DFT results

With r2SCAN + one-dimensional multiphonon theory with HSE06 coupling, we obtain for the V_O–N_O pair in monoclinic InGaZnO4 (indium gallium zinc oxide) in P2/m, monoclinic (cation-ordered, O sites with 2 Ga + 2 Zn (mean 2.03 Å) and 3 In + 1 Zn (mean 2.12 Å) neighbours, moment 1 μB in charge state +2 and 0 μB in charge state +1, metastable configuration at charge +1) (remark: the pair isn't bound at some charges; such values missed their lab check badly, and real capture can be far faster) a direct multiphonon-emission cross section for conduction-band electron capture at room temperature, q = +2 of 9.3e-14 cm² and a σ_p(T = 300 K) for direct multiphonon capture of a hole at a defect of charge +1 of 2.5e-19 cm².

With DD-r2SCAN + one-dimensional multiphonon theory with HSE06 coupling, we obtain for the H_i–V_O pair in zincite (zinc monoxide) (net magnetization 0 μB (q = +3), 1 μB (q = +2), metastable geometry for q = +3) (remark: one charge is never the lowest (negative U); the pair isn't bound at some charges; one vibration describes it poorly; from an extrapolated curve; near or past the s-wave limit, so it only shows fast capture; such values missed their lab check badly, and real capture can be far faster) a direct multiphonon-emission cross section for conduction-band electron capture at room temperature, q = +3 of 1.8e-12 cm².

With HSE06 + one-dimensional multiphonon theory, we obtain for the H_i–Li_Ga pair in wurtzite gallium mononitride in P63mc, hexagonal (M_tot = 1 μ_B at q = 0, M_tot = 0 μ_B at q = -1) (remark: from an extrapolated curve; near or past the s-wave limit, so it only shows fast capture; such values missed their lab check badly, and real capture can be far faster) a σ_p(T = 300 K) for direct multiphonon capture of a hole at a defect of charge -1 of 1.2e-12 cm², a σ_p(T = 150 K) for direct multiphonon capture of a hole at a defect of charge -1 of 2.4e-12 cm², a σ_p(T = 450 K) for direct multiphonon capture of a hole at a defect of charge -1 of 7.4e-13 cm², a C_p (300 K, direct multiphonon capture, defect charge q = -1 before capture) of 1.2e-05 cm³/s and an E_a of the hole-capture cross-section σ_p(T) around 300 K (initial charge state q = -1) of -0.03 eV.

With DD-r2SCAN + one-dimensional multiphonon theory with HSE06 coupling, we obtain for the Rh_Al defect in sapphire (aluminum(III) oxide) (M_tot = 1 μ_B at q = -1, M_tot = 2 μ_B at q = -2) (remark: such values missed their lab check badly, and real capture can be far faster) a direct multiphonon-emission cross section for conduction-band electron capture at room temperature, q = -1 of 2.1e-19 cm².

Calculations on O on C's site in 4H-SiC in P63mc (on the hexagonal site of C, net spin 0 μB at charge +2 and 1 μB at charge +1) with r2SCAN + one-dimensional multiphonon theory with HSE06 coupling (remark: other routes probably dominate; such values missed their lab check badly, and real capture can be far faster) yield a σ_p(T = 300 K) for direct multiphonon capture of a hole at a defect of charge +1 of 2.8e-22 cm².

Calculations on the P_O defect in m-hafnium(IV) oxide (O site, CN = 3 (Hf), d_avg = 2.08 Å, M = 0 μB (q = +3), 1 μB (q = +2), metastable at q = +3) with r2SCAN + one-dimensional multiphonon theory with HSE06 coupling (remark: it has rearranged away from the named sites; one charge is never the lowest (negative U); one vibration describes it poorly; other routes probably dominate; depends on where the coupling is taken; such values missed their lab check badly, and real capture can be far faster) yield a direct multiphonon-emission cross section for conduction-band electron capture at room temperature, q = +3 of 8e-16 cm².

With HSE06 + one-dimensional multiphonon theory, we obtain for the Nb_Si defect in β-trisilicon tetranitride in P63/m, hexagonal (M_tot = 0 μ_B at q = +1, M_tot = 1 μ_B at q = 0) (remark: other routes probably dominate; such values missed their lab check badly, and real capture can be far faster) a σ_p(T = 300 K) for direct multiphonon capture of a hole at a defect of charge 0 of 4.1e-23 cm², a σ_p(T = 150 K) for direct multiphonon capture of a hole at a defect of charge 0 of 2.3e-23 cm², a σ_p(T = 450 K) for direct multiphonon capture of a hole at a defect of charge 0 of 1.3e-22 cm², a C_p (300 K, direct multiphonon capture, defect charge q = 0 before capture) of 4.8e-16 cm³/s and an E_a of the hole-capture cross-section σ_p(T) around 300 K (initial charge state q = 0) of 0.05 eV.

With HSE06 + one-dimensional multiphonon theory, we obtain for the N_Al defect in wurtzite aluminium nitride (net magnetization 0 μB (q = 0), 1 μB (q = -1), metastable geometry for q = 0) (remark: a lower electronic state was found; other routes probably dominate; depends on where the coupling is taken; such values missed their lab check badly, and real capture can be far faster) a σ_p(T = 300 K) for direct multiphonon capture of a hole at a defect of charge -1 of 1.2e-16 cm², a σ_p(T = 150 K) for direct multiphonon capture of a hole at a defect of charge -1 of 1e-16 cm², a σ_p(T = 450 K) for direct multiphonon capture of a hole at a defect of charge -1 of 2.1e-16 cm², a C_p (300 K, direct multiphonon capture, defect charge q = -1 before capture) of 1.1e-09 cm³/s and an E_a of the hole-capture cross-section σ_p(T) around 300 K (initial charge state q = -1) of 0.03 eV.

Calculations on the B_i defect in diamond cubic elemental silicon (M_tot = 0 μ_B at q = +1, M_tot = 1 μ_B at q = 0) with r2SCAN + one-dimensional multiphonon theory with HSE06 coupling (remark: one charge is never the lowest (negative U); from an extrapolated curve; other routes probably dominate; such values missed their lab check badly, and real capture can be far faster) yield a direct multiphonon-emission cross section for conduction-band electron capture at room temperature, q = +1 of 4.4e-16 cm².

Calculations on a vacancy of In in CuAu-I ordered InGaAs2 in P-4m2 (net spin 2 μB at charge -1 and 1 μB at charge -2) with DD-r2SCAN + one-dimensional multiphonon theory with HSE06 coupling (remark: from an extrapolated curve; other routes probably dominate; such values missed their lab check badly, and real capture can be far faster) yield a σ_p(T = 300 K) for direct multiphonon capture of a hole at a defect of charge -2 of 1.6e-17 cm².

With HISS + one-dimensional multiphonon theory with HSE06 coupling, we obtain for the Ga_P defect in zinc-blende indium monophosphide (M_tot = 2 μ_B at q = 0, M_tot = 1 μ_B at q = -1) (remark: the spin is unsure; the carrier changes its orbital on the way; from an extrapolated curve; other routes probably dominate; such values missed their lab check badly, and real capture can be far faster) a σ_p(T = 300 K) for direct multiphonon capture of a hole at a defect of charge -1 of 6.3e-20 cm².

With HISS + one-dimensional multiphonon theory with HSE06 coupling, we obtain for the Al_Si defect in zircon-type hafnium(IV) silicate (M_tot = 2 μ_B at q = +1, M_tot = 1 μ_B at q = 0) (remark: the same atoms are lower as another defect; from an extrapolated curve; near or past the s-wave limit, so it only shows fast capture; such values missed their lab check badly, and real capture can be far faster) a σ_p(T = 300 K) for direct multiphonon capture of a hole at a defect of charge 0 of 1.9e-15 cm².